Computed values

r2SCAN ΔSCF on r2SCAN+rVV10 geometries run on adsorbate-free W (110) facet, surface W atom (bonded to 10 W, and to Zn of the adsorbate; level with the adsorbate-free surface's top heavy atom; one of 3 alike) beside reacted ZnEt2 (split into C2H5Zn (on W) and C2H5 (on W)), areal coverage of 0.88 per square nanometer (remark: its lab check passed, but had no case like this; other products may be lower) finished: W 4f7/2 core-electron binding energy (CEBE) from EF on a scale anchored to one measured line = 31.08 eV, ΔBE(W 4f7/2) vs. the substrate peak = -0.32 eV, W 4f7/2 XPS shift due to initial-state effects, measured from the substrate's own peak = -0.22 eV, final-state contribution to the W 4f7/2 core-level shift relative to the substrate peak = -0.10 eV